First-principles data

When a BaTiO₃(001) thin-film capacitor (polar tetragonal P4mm phase) with Ir-terminated IrAl(001) electrodes at zero bias (short circuit) (ferroelectric thickness 17 cation layers, BaO terminal planes, CsCl-structure IrAl contacts strained to match the film, ideally abrupt interfaces, one domain) is calculated with PBEsol on r2SCAN+rVV10 geometries (remark: the same calculation in r2SCAN+rVV10 missed its lab check; the electrode is strained by up to 6.2%; carriers spilled into the film in r2SCAN+rVV10, so barriers and fields reflect a pinned band edge, not the interface; includes any change in the interface's bonding), the change in the electron barrier on polarization switching (pointing away from the electrode minus toward it) is -0.86 eV.
When the reaction O-H* + HfCp(NMe2)3 → O-Hf(C5H5)(NMe2)2* + HNMe2 (HfCp(NMe2)3 = (cyclopentadienyl)tris(dimethylamido)hafnium) at a full inhibitor layer of butanoic acid (bound by nPrCOOH + OH* → C4H7O2* + H2O; 5.0 per nm²), less one molecule per cell, on amorphous HfO₂ with 6.7 OH/nm² (1.19 nm² periodic slab, gas held at 10 Pa) is calculated with transition-state theory on HSE06-D3(BJ)//r2SCAN+rVV10 (remark: not checked against measurements; a surface atom is drawn up, over an unknown barrier; an unconfirmed saddle; one patch of a glass that a learned potential made; with estimated vibrations), the log10 of the net rate per site in s⁻¹, ignoring competing reactions (150 °C) is -17.1, the log10 of the net rate per site in s⁻¹, ignoring competing reactions (250 °C) is -14.8 and the log10 of the net rate per site in s⁻¹, ignoring competing reactions (350 °C) is -13.1.
We ran rev-vdW-DF2 on r2SCAN+rVV10 geometries on lone Sc atom on a substrate-free pristine 1T-PtSe₂ single layer (remark: the same calculation in r2SCAN+rVV10 missed its lab check) and found that its binding energy (at its deepest site, against the free atom, positive if bound) is 5.60 eV.
We ran r2SCAN+rVV10 on the etch step NF3(g) → F (on 2 Cu) + NF2 (on 3 Cu) (NF3 breaking its N-F bond) on bare Cu(100) (1.01 nm² cell) (remark: not checked against measurements) and found that its adsorption energy before reaction (negative if bound) is -0.28 eV and its reaction energy (from the separated reactants to the product) is -2.63 eV.
We ran r²SCAN on vacancy-mediated migration of La in tungsten disilicide (I4/mmm) (on the Si sublattice, in a pair with one Si vacancy) (remark: not checked against measurements; may not be converged with the cell's size) and found that its solute-vacancy binding energy (positive if they attract) is 2.64 eV.
We ran PBEsol ΔSCF on r2SCAN+rVV10 geometries on a surface Ta atom (bonded to 5 C; 0.2 Å below the surface's top heavy atom; one of 13 alike) of clean TaC(100) slab (remark: its lab check passed, but had no case like this; its calibration, in a metal, may not carry over) and found that its core-level Ta 4f7/2 binding energy (from the Fermi level, calibrated to one measured line) is 23.31 eV.
We ran HSE on Ti on B's site in free-standing monolayer h-BN (remark: such sites, shapes and spins missed their lab check) and found that its net spin moment (charge +1) is 0.0 μB, its distance from the Ti atom to its nearest neighbour, N (charge +1) is 1.81 Å, its Bader charge of the Ti atom (charge +1) is 2.02 e, its net spin moment (charge 0) is 1 μB, its distance from the Ti atom to its nearest neighbour, N (charge 0) is 1.86 Å and its Bader charge of the Ti atom (charge 0) is 1.67 e.
We ran r2SCAN-D4/SMD//B3LYP-D4 on the aqueous-phase H₂SO₅ oxidation of the Si(SiH₃)F₂-SiH₃ cluster model of Si at its Si-Si bond (1 mol dm⁻³ preassociated etchant, 3 further water molecules treated explicitly, oxidation in more than one elementary step) (remark: this method missed its lab check) and found that its Gibbs energy of the intermediate relative to the separated reactants (adduct, 25 °C) is 52.9 kJ/mol, its Gibbs energy of the second transition state relative to the separated reactants (Si-O forms, Si-Si breaks, O-O breaks and H transfer, 25 °C) is 45.0 kJ/mol and its Gibbs energy of the product complex relative to the separated reactants (25 °C) is -509.4 kJ/mol.
When the gas-phase reaction Ni(EtCp)2 → Ni(EtCp) + EtCp is calculated with rev-vdW-DF2//PBE0-D3(BJ) (remark: not checked against measurements), the reaction enthalpy at 298 K is 346.4 kJ/mol.
When a Zn atom (bonded to 4 O; 2.63 Å from the defect) at interstitial H (charge -1; as H on metal; nearest metals In at 1.9 Å, Ga at 2.0 Å, Zn at 2.6 Å, Ga at 3.1 Å and Zn at 3.4 Å) in am-InGaZnO₄ is calculated with r²SCAN (remark: not checked against measurements; a learned potential made the glass; usually not the lowest form at this charge; without the cell's charged background, about 0.2 eV higher per unit of positive charge; with the core hole its sign may differ), the initial-state Zn 1s binding-energy shift (relative to its element's mean in the defect-free film) is -0.26 eV and the initial-state Zn 1s binding-energy shift (relative to the same atom without the defect) is 0.06 eV.
We ran transition-state theory on PBE0-D3(BJ) on the gas-phase reaction MnCp2 + HF → MnCpF + CpH (remark: not checked against measurements; a ground state's spin is unsure; the reactants first form a complex; the barrier from the reactants' complex may be much higher) and found that its log10 of the rate per molecule in s⁻¹ under 100 Pa of the co-reactant (200 °C) is 3.5, its log10 of the rate per molecule in s⁻¹ under 100 Pa of the co-reactant (300 °C) is 3.3 and its log10 of the rate per molecule in s⁻¹ under 100 Pa of the co-reactant (400 °C) is 3.2.
When the point defect Pᵢ in zinc oxide is calculated with r2SCAN with HSE06 band edges (remark: a lower state may be missing; the guest may have taken a host atom's site; a further charge may be stable), the highest stable charge is 5 e.
When the point defect Crᵢ in α-silicon nitride is calculated with r²SCAN, the Bader charge of the Cr atom (defect charge +3) is 1.63 e, the Bader charge of the Cr atom (defect charge +2) is 1.35 e, the Bader charge of the Cr atom (defect charge +1) is 0.92 e, the Bader charge of the Cr atom (defect charge -1) is 0.68 e and the Bader charge of the Cr atom (defect charge -3) is 0.36 e.
When the reaction Al(MeCp)Cl* → AlCl* + (MeCp)* on Al/Sc-terminated Al3Sc(111) is calculated with RPBE//rev-vdW-DF2 (remark: this method puts whole depositions too far uphill), the reaction energy (each species adsorbed separately) is -0.58 eV.
We ran PBE0-D3(BJ)//ωB97X-D3(BJ) on the reaction of HfCl₄ with N₂H₄ to form Hf(NH₂NH)Cl₃ and HCl in the gas phase (remark: the same calculation in ωB97M-V missed its lab check on activation energies; the saddle lies below the separated products) and found that its activation enthalpy at 298 K (from separated reactants, singlet path) is 10.3 kJ/mol.
We ran r2SCAN+rVV10 on tetragonal (P42/nmc) ZrO2 with Ca on 3.12% of the cation sites and Ta on 6.25% of the cation sites (stress-free, one quasi-random Zr29Ta2CaO64 cell) (remark: not checked against measurements) and found that its shortest edge of the pseudocubic cell is 5.079 Å, its middle edge of the pseudocubic cell is 5.090 Å and its longest edge of the pseudocubic cell is 5.197 Å.
We ran B2GP-PLYP-D3(BJ)//ωB97X-D3(BJ) on electron ionization of gaseous PtBr₂(CO)₂ with neutral loss of PtBr₂(CO) to leave CO⁺ and 2 free electrons (remark: not checked against measurements) and found that its thermochemical threshold energy at 0 K is 15.85 eV.
When Si at the Σ3 (112)[1-10] symmetric tilt grain boundary in fcc Al (substituting for Al 1.1 Å from the boundary plane, one solute atom per 0.78 nm²) is calculated with r²SCAN (remark: this method missed its lab check), the segregation energy from a substitutional site in bulk Al (negative if bound) is -0.06 eV.
When the point defect As_O in magnesium oxide is calculated with DD-RSH-CAM (remark: this method missed its lab check on levels), the zero phonon line (hole capture at charge -1) is 4.60 eV, the relaxation energy (hole capture at charge -1) is 1.16 eV, the mean phonon energy (hole capture at charge -1) is 72 meV, the lower bound on the Huang Rhys factor (hole capture at charge -1) is 16.2, the classical barrier to nonradiative capture (hole capture at charge -1) is 2.55 eV and the emission peak if radiative (hole capture at charge -1) is 3.44 eV.
When a free-standing Hf₀.₅Zr₀.₅O₂ slab (parent phase: polar orthorhombic Pca21, orientation: (011), cation layers: 8) (polar axis c, Hf and Zr in alternate planes, with 1 × (O replaced by N on the positive face and H⁺ added on the negative face) per 37 Å² cell) is calculated with HSE06 on r2SCAN+rVV10 geometries (remark: not checked against measurements; sensitive to the arrangement of H; the k-mesh can miss a band edge), the electron affinity (from the bulk band edge, polarization's positive face) is 1.39 eV and the electron affinity (from the bulk band edge, polarization's negative face) is 1.06 eV.
We ran a collision-limit estimate on CCSD(T)//PBE0-D3(BJ) on the gas-phase reaction ReO3F → ReO3 + F (remark: not checked against measurements) and found that its log10 of an upper bound on the high-pressure rate constant in s⁻¹ (200 °C) is -39.3, its log10 of an upper bound on the high-pressure rate constant in s⁻¹ (300 °C) is -29.4 and its log10 of an upper bound on the high-pressure rate constant in s⁻¹ (400 °C) is -22.4.
When polar orthorhombic (Pca21) ZrO₂ with La on 6.25% of the cation sites and Nb on 6.25% of the cation sites (zero stress, single Zr₂₈La₂Nb₂O₆₄ SQS, single domain, axis 1 ∥ long axis, axis 3 ∥ P (fluorite reference)) is calculated with LDA (remark: not checked against measurements), the piezoelectric constant e33 is -2.06 C/m², the piezoelectric constant e31 is -1.43 C/m², the piezoelectric constant e32 is -1.70 C/m², the piezoelectric constant e15 is -0.19 C/m² and the piezoelectric constant e24 is 0.85 C/m².
When a surface Si atom (bonded to 4 Ti and 2 Si, and to Mg of the adsorbate; level with the adsorbate-free surface's top heavy atom; one of 2 alike) beside intact adsorbed MgCp2 on bare C54-phase TiSi₂(001) (adsorbed at an areal density of 0.64/nm²) is calculated with RPBE ΔSCF on r2SCAN+rVV10 geometries (remark: its lab check passed, but had no case like this; the thin slab distorts; the surface is metastable, as it has a lower form; partly dissociated, with a bond stretched by over 18%), the core-level Si 2p3/2 binding energy (from the Fermi level, calibrated to one measured line) is 99.18 eV and the core-level Si 2p3/2 binding-energy shift (relative to the substrate's own line) is 0.10 eV.
We ran GGA-PBEsol on perovskite-phase SrTiO₃ with Ca occupying 7 of the Sr sites in 8 formula units (single SQS, zero stress, space group Pm, pseudocubic axes a ≤ b ≤ c) (remark: not checked against measurements) and found that its lattice constant a is 3.808 Å, its lattice constant b is 3.821 Å, its lattice constant c is 3.822 Å, its volume per formula unit is 55.60 Å³, its mean bond angle at the anions that join octahedra is 155.3 degrees and its largest deviation of a cell angle from 90° is 0.8 degrees.
When dicobalt hexacarbonyl tert-butylacetylene adsorbed on Ge(100)-(2×1), with one H on each dimer atom (molecular adsorption, coverage 0.78 nm⁻²) is calculated with RPBE-D3//r2SCAN+rVV10 (remark: not checked against measurements), the adsorption energy (negative if bound) is -0.57 eV.
We ran HSE06-D3(BJ)//r2SCAN+rVV10 on the reaction Al* + 3 F* + H(Me2amd)(g) → Al vacancy + AlF2(Me2amd)(g) + HF(g) (Me2amd = N,N'-dimethylacetamidinate) at a top Al atom (originally bonded to 4 F and 2 O) on amorphous AlOF (in a rebuilt form of the surface, 1.39 nm² cell) (remark: r2SCAN+rVV10 missed its lab check on which materials etch; one site of one small amorphous model) and found that its overall reaction energy per atom removed is 4.80 eV.
When one triplet O2 molecule in Si₃₂P₄O₇₄ model of phosphosilicate glass with one phosphorus atom per eight silicon atoms (static, min.-energy site, 1 cell, d(center–nearest atom) = 2.73 Å in pristine glass, min. contact d(O···O) = 2.78 Å) is calculated with r2SCAN+rVV10 (remark: the glass is a bond-switching model; the search can miss sites where the gas takes an electron or reacts), the harmonic wavenumber of the guest with the glass held still (highest mode) is 1640 cm-1, the harmonic wavenumber of the guest with the glass held still (2nd highest mode) is 160 cm-1, the harmonic wavenumber of the guest with the glass held still (3rd highest mode) is 130 cm-1, the harmonic wavenumber of the guest with the glass held still (4th highest mode) is 110 cm-1, the harmonic wavenumber of the guest with the glass held still (5th highest mode) is 80 cm-1 and the harmonic wavenumber of the guest with the glass held still (6th highest mode) is 50 cm-1.
We ran HSE06-D3(BJ)//r2SCAN+rVV10 on the etch step *Ni + *OH + HBr(g) → *Ni-Br + H2O(g) (HBr turning OH into H2O; once the site has reacted with 1 HBr) on bare (100) facet of NiO (simulation cell with a 1.38 nm² cross-section parallel to the surface) (remark: not checked against measurements; a barrierless path may exist; no Hubbard U) and found that its activation barrier (from the adsorbed state) is 0.81 eV, its transition-state energy (relative to the separated reactants) is 0.10 eV and its reverse barrier (from the adsorbed products) is 0.17 eV.
We ran r2SCAN+rVV10 on the reaction Si-H* + MoCl5 → Si-MoCl4* + HCl on α-cristobalite SiO2(101) with 4.9 Si-H per nm² (1.63 nm² cell) and found that its length of the new Mo-Si bond in the product is 2.47 Å.
When the point defect Hf_Al in magnesium aluminate spinel (Fd3̄m) is calculated with r²SCAN, the Bader charge of the Hf atom (defect charge +1) is 2.68 e.
We ran scalar-relativistic r2SCAN on the Fe–Sr pair (neutral atoms, isolated) (most stable electronic state found, plus sign indicates excess positive charge on the Sr side) and found that its dipole moment (0.25 Å apart) is 4.72 D, its dipole moment (0.3 Å apart) is 3.02 D, its dipole moment (0.35 Å apart) is 1.71 D, its dipole moment (0.4 Å apart) is 3.02 D, its dipole moment (0.45 Å apart) is 2.57 D and its dipole moment (0.5 Å apart) is 0.30 D.
When the gas-phase dissociative electron attachment e⁻ + MoMeCl → MoMe⁻ + Cl is calculated with PBE0-D3(BJ)//ωB97X-D3(BJ) (remark: not checked against measurements), the thermochemical threshold energy at 0 K is 3.64 eV.